1. hafnon (HfSiO₄), N replacing O, N↑ − N↓ equivalent to 1 μB at q = +4 and 2 μB at q = +3: HISS (remark: it has rearranged away from the named sites; the same atoms are lower as another defect; one charge is never the lowest (negative U); the spin is unsure; from an extrapolated curve; such values missed their lab check) energy released on relaxing charge state +4 from the equilibrium geometry of charge state +3 to its own 4.59 eV
2. w-AlN, Fe replacing Al, N↑ − N↓ equivalent to 5 μB at q = 0 and 4 μB at q = -1: HSE06 (remark: such values missed their lab check) energy released on relaxing charge state 0 from the equilibrium geometry of charge state -1 to its own 0.70 eV, Huang–Rhys S of the final charge state 0 after a vertical transition at the geometry of charge state -1 7.7, 1D effective phonon energy ħΩ, charge 0, 0/-1 CCD 83 meV, energy released on relaxing charge state -1 from the equilibrium geometry of charge state 0 to its own 0.68 eV, Huang–Rhys S of the final charge state -1 after a vertical transition at the geometry of charge state 0 7.9, 1D effective phonon energy ħΩ, charge -1, 0/-1 CCD 78 meV
3. baddeleyite-type HfO₂, interstitial W atom, N↑ − N↓ equivalent to 0 μB at q = +2 and 1 μB at q = +1: HISS (remark: such values missed their lab check) energy released on relaxing charge state +2 from the equilibrium geometry of charge state +1 to its own 1.28 eV, Huang–Rhys S of the final charge state +2 after a vertical transition at the geometry of charge state +1 49, 1D effective phonon energy ħΩ, charge +2, +2/+1 CCD 22 meV, energy released on relaxing charge state +1 from the equilibrium geometry of charge state +2 to its own 1.55 eV, Huang–Rhys S of the final charge state +1 after a vertical transition at the geometry of charge state +2 72, 1D effective phonon energy ħΩ, charge +1, +2/+1 CCD 19 meV
4. HfZrO₄ (Pc), defect pair of a missing O atom and Y replacing Zr, O site, CN = 1 Hf + 2 Zr, ⟨d⟩ = 2.11 Å, M = 0 μB (q = -1) and 1 μB (q = -2), metastable geometry for q = -1: DD-r2SCAN (remark: one charge is never the lowest (negative U); the pair isn't bound at some charges; such values missed their lab check) energy released on relaxing charge state -1 from the equilibrium geometry of charge state -2 to its own 0.94 eV, Huang–Rhys S of the final charge state -1 after a vertical transition at the geometry of charge state -2 24, 1D effective phonon energy ħΩ, charge -1, -1/-2 CCD 31 meV, energy released on relaxing charge state -2 from the equilibrium geometry of charge state -1 to its own 0.79 eV, Huang–Rhys S of the final charge state -2 after a vertical transition at the geometry of charge state -1 20, 1D effective phonon energy ħΩ, charge -2, -1/-2 CCD 30 meV
5. zinc-blende GaP (F4̄3m), As replacing Ga, N↑ − N↓ equivalent to 1 μB at q = +1 and 0 μB at q = 0: r²SCAN (remark: such values missed their lab check) energy released on relaxing charge state +1 from the equilibrium geometry of charge state 0 to its own 0.16 eV, Huang–Rhys S of the final charge state +1 after a vertical transition at the geometry of charge state 0 5.6, 1D effective phonon energy ħΩ, charge +1, +1/0 CCD 27 meV, energy released on relaxing charge state 0 from the equilibrium geometry of charge state +1 to its own 0.17 eV, Huang–Rhys S of the final charge state 0 after a vertical transition at the geometry of charge state +1 5.7, 1D effective phonon energy ħΩ, charge 0, +1/0 CCD 27 meV
6. wurtzite GaN (P63mc), Be on Ga's site next to Mg on Ga's site, net spin 1 μB at charge +1 and 0 μB at charge 0: r²SCAN (remark: one charge is never the lowest (negative U); the spin is unsure; one charge would lose its carrier to a band; from an extrapolated curve; such values missed their lab check) energy released on relaxing charge state +1 from the equilibrium geometry of charge state 0 to its own 1.06 eV, Huang–Rhys S of the final charge state +1 after a vertical transition at the geometry of charge state 0 21
7. zircon (ZrSiO₄), P replacing Si, total spin moment of 1 μB in the 0 charge state and 0 μB in the -1 charge state, with a metastable structure in the 0 charge state: HSE06 (remark: one charge is never the lowest (negative U); it has rearranged away from the named sites; such values missed their lab check) energy released on relaxing charge state 0 from the equilibrium geometry of charge state -1 to its own 2.83 eV, energy released on relaxing charge state -1 from the equilibrium geometry of charge state 0 to its own 2.14 eV
8. luzonite-type Ga₃AlAs₄, Ru replacing Al, ordered alloy: r2SCAN with HSE06 band edges (remark: unreliable, as a larger cell changes the relaxation energy greatly) E_rel (e⁻ capture at q = +1) 0.18 eV, average phonon energy for electron capture in charge state +1 21 meV
9. zinc-blende GaAs (F4̄3m), interstitial As, total spin moment of 0 μB in the +1 charge state and 1 μB in the 0 charge state, with a metastable structure in the +1 charge state: r²SCAN (remark: such values missed their lab check) energy released on relaxing charge state +1 from the equilibrium geometry of charge state 0 to its own 0.14 eV, Huang–Rhys S of the final charge state +1 after a vertical transition at the geometry of charge state 0 10, 1D effective phonon energy ħΩ, charge +1, +1/0 CCD 13 meV, energy released on relaxing charge state 0 from the equilibrium geometry of charge state +1 to its own 0.16 eV, Huang–Rhys S of the final charge state 0 after a vertical transition at the geometry of charge state +1 11, 1D effective phonon energy ħΩ, charge 0, +1/0 CCD 14 meV
10. α-Al₂O₃, Re replacing Al, N↑ − N↓ equivalent to 0 μB at q = +4 and 1 μB at q = +3: HISS (remark: an unsure charge correction; such values missed their lab check) energy released on relaxing charge state +4 from the equilibrium geometry of charge state +3 to its own 1.21 eV, Huang–Rhys S of the final charge state +4 after a vertical transition at the geometry of charge state +3 16, 1D effective phonon energy ħΩ, charge +4, +4/+3 CCD 68 meV, energy released on relaxing charge state +3 from the equilibrium geometry of charge state +4 to its own 1.23 eV, Huang–Rhys S of the final charge state +3 after a vertical transition at the geometry of charge state +4 16, 1D effective phonon energy ħΩ, charge +3, +4/+3 CCD 68 meV
11. cubic Y2O3 (Ia-3), Bi on Y's site, on the Y site with 6 O neighbours at a mean 2.28 Å, net spin 0 μB at charge -2 and 1 μB at charge -3, in a metastable form at charge -3: HSE06 (remark: one charge is never the lowest (negative U); one charge would lose its carrier to a band; such values missed their lab check) energy released on relaxing charge state -2 from the equilibrium geometry of charge state -3 to its own 1.51 eV, Huang–Rhys S of the final charge state -2 after a vertical transition at the geometry of charge state -3 59, 1D effective phonon energy ħΩ, charge -2, -2/-3 CCD 22 meV, 1D effective phonon energy ħΩ, charge -3, -2/-3 CCD 19 meV
12. β-Si₃N₄, Ce replacing Si: r2SCAN with HSE06 band edges (remark: not checked against measurements) lattice relaxation energy for hole capture by the -1 charge state 1.26 eV, full width at half maximum of the emission band at 300 K for hole capture at charge -1 0.68 eV